YAl3N4 (space group Cm), In on Al's site, an ordered alloy, on the 2a site with 4 N neighbours at a mean 1.96 Å | r2SCAN with HSE06 band edges (remark: a lower state may be missing) | zero-phonon line energy E_ZPL for capture of a hole by the defect with charge -2: 3.36 eV | relaxation energy E_rel (hole capture, initial charge -2): 0.68 eV | average phonon energy for hole capture in charge state -2: 56 meV | lower bound to the Huang-Rhys S factor for hole capture at a centre in charge state -2: 12.3 | classical nonradiative hole-trapping barrier (defect charge -2 before capture): 2.61 eV | luminescence band width at 300 K for capture of a hole by the defect with charge -2: 0.52 eV
Sn(NMe2)4 adsorbed on bare CoSi2(111), ending in a Si-Co-Si trilayer, coverage 0.91 per nm², reacted: split into SnC6H18N3 (on Co and Si) and C2H6N (on Si), 1 Sn-N bond opened | rev-vdW-DF2 (remark: not checked against measurements; other products may be lower) | energy change on reactive adsorption of the gas-phase molecule (negative if exothermic): -4.39 eV
the gas-phase dissociative ionization e⁻ + VH → V + H⁺ + 2 e⁻ | r2SCAN-D4//ωB97X-D3(BJ) (remark: not checked against measurements; a ground state's spin is unsure) | reaction threshold energy from thermochemistry at 0 K: 16.67 eV
CH2C adsorbed on Al-terminated θ-CuAl2(001) | rev-vdW-DF2 | net charge of the adsorbed species by Bader analysis: -1.79 e | adsorption-induced work function shift Δφ for a surface area of 1.46 nm² per adsorbate: -0.06 eV | highest harmonic vibrational frequency of the adsorbate: 3014 cm⁻¹
an adlayer of NH on Si-terminated NbSi2(10-12), 1.53 nm² cell | r2SCAN+rVV10//rev-vdW-DF2 (remark: not checked against measurements) | average formation energy per adsorbate with respect to NH3 and H2 gases, 0.7 adsorbates/nm²: -1.01 eV
SiO2(101) surface in the α-cristobalite phase with a silanol number of 4.9 OH/nm² (single silanols), etch step (*NH)SiF3 + H2O(g) → *NH2 + SiF3(OH)(g) (H2O breaking the last Si-N back bond), 1.63 nm² surface cell | r2SCAN+rVV10 (remark: not checked against measurements) | adsorption energy ΔE_ads of the unreacted species (more negative = more strongly bound): -0.78 eV | reaction energy ΔE_r (free reactants → free products): -0.11 eV | ΔE on going from isolated reactants to isolated products at the preferred site among those tested: -0.31 eV | energy change on forming the adsorbed products from the separated reactants: -1.14 eV
pristine Ru(0001), HfI4 adsorbed on a full inhibitor layer of 3-hexyne (bound by hexyne → C6H9* + ½ H2; 3.2 per nm²), less one molecule per cell,, 1.57 nm² supercell | transition-state theory on optB88-vdW//r2SCAN+rVV10 (remark: not checked against measurements; it binds more strongly between the inhibitors; with estimated vibrations) | log10 k_des (k_des in s⁻¹) for desorption of the intact molecule at 150 °C: 11.2 | log10 k_des (k_des in s⁻¹) for desorption of the intact molecule at 250 °C: 12.5
amorphous In-Ga-Zn oxide (In:Ga:Zn = 5:1:6), Zn atom (bonded to 4 O; 2.91 Å from the defect) at interstitial H (charge -1; as H on metal; nearest metals In at 1.9 Å, In at 2.0 Å, In at 2.2 Å, Zn at 2.9 Å and In at 3.5 Å) | DFT (r2SCAN) (remark: not checked against measurements; a learned potential made the glass; usually not the lowest form at this charge; includes a lasting rearrangement of the glass; without the cell's charged background, about 0.2 eV higher per unit of positive charge; with the core hole its sign may differ) | initial-state Zn 1s core-level binding energy shift relative to the Zn average in the defect-free film: -0.38 eV | initial-state Zn 1s core-level binding energy shift relative to the same atom in the defect-free structure: 0.15 eV
gas-phase reaction Hf(OMe)4(SMe2) → Hf(OMe)4 + Me2S | r2SCAN-D4//PBE0-D3(BJ) (remark: not checked against measurements) | reaction enthalpy for bond cleavage at 298 K: 42.6 kJ/mol
breakdown of C2H5 already adsorbed on molybdenum (321) into CH3* and CH2* | r2SCAN+rVV10//rev-vdW-DF2 (remark: the same calculation in rev-vdW-DF2 missed its lab check) | activation energy from the adsorbed reactant: 1.42 eV
Nb in place of one W atom in the top plane of the W(110) surface | rev-vdW-DF2 (remark: this method missed its lab check on pure metals) | reaction energy ΔE for host + Nb(s) → Nb-substituted host + W(s): -0.71 eV | energy change on moving the impurity to this site from an equivalent site 4.4 Å below the surface: -0.32 eV
Ni2Al3 (space group P-3m1), bound O–vacancy pair, with the vacancy on the Al site,, minimum-energy site among the crystallographically distinct Al positions | r2SCAN+rVV10 on rescaled r2SCAN geometries (remark: not checked against measurements; includes the vacancy's move to another kind of site) | common logarithm of the vacancy content per matrix atom that puts half of the O in O–vacancy complexes at 100 °C: -10.7 | common logarithm of the vacancy content per matrix atom that puts half of the O in O–vacancy complexes at 400 °C: -6.1 | common logarithm of the vacancy content per matrix atom that puts half of the O in O–vacancy complexes at 800 °C: -3.9
Ta5 cluster adsorbed on the bare TiN(111) surface with Ti termination, before reaction with the surface | r2SCAN+rVV10 (remark: this method missed its lab check; the slab's magnetism may be an artefact) | energy of the heaped or upright form less the flat-lying form: 0.98 eV
amorphous InGaZnO4 of low density (4.75 g/cm³), In atom (bonded to 5 O; 3.56 Å from the defect) at an O vacancy holding one H (charge +1; as H on metal; the missing O was bonded to 1 In and 3 Zn; nearest metals Zn at 1.9 Å, In at 1.9 Å, Zn at 2.0 Å, Zn at 3.1 Å and Zn at 3.2 Å) | DFT (r2SCAN) (remark: not checked against measurements; a learned potential made the glass; without the cell's charged background, about 0.2 eV higher per unit of positive charge; with the core hole its sign may differ) | initial-state In 1s core-level binding energy shift relative to the In average in the defect-free film: 0.05 eV | initial-state In 1s core-level binding energy shift relative to the same atom in the defect-free structure: -0.11 eV
the reaction ScCl* → Sc* + Cl* on Al/Sc-terminated Al3Sc(111) | rev-vdW-DF2 (remark: this method missed its lab check; the saddle has no imaginary mode on a rigid slab; the top lies below the separated reactants or products) | activation energy from the adsorbed reactant: 0.98 eV
ZrAl (space group Cmcm), point defect Al_i | PBEsol + transition-state theory with r2SCAN vibrations (remark: the same calculation in r2SCAN missed its lab check on diffusion in compounds) | log10 D_d ∥ c (defect diffusivity in cm²/s, T = 300 °C): -11.9